Simulation summary

Task: estimate the r²SCAN+rVV10 result for the lithium strontium bismuth telluride Li6SrBi2Te (R3m) (temperature: 300).
Answer: phonon thermal conductivity κ_ph in the direction where it is highest, from the Boltzmann equation with r2SCAN at 300 K 1.79 W/mK, average lattice thermal conductivity κ_L at 300 K without isotope scattering (Boltzmann transport equation, r2SCAN) 1.62 W/mK, four-phonon scattering rate of heat-carrying phonons normalized to their total rate at 300 K (Boltzmann equation, r2SCAN functional) 23.2 %, Λ at κ_cum/κ_L = 0.5 (r2SCAN phonon BTE, 300 K) 22.5 nm, lattice thermal conductivity along the a axis at 300 K from the Boltzmann transport equation with r2SCAN 1.79 W/mK and κ_lat,b (300 K, BTE, r2SCAN) 1.79 W/mK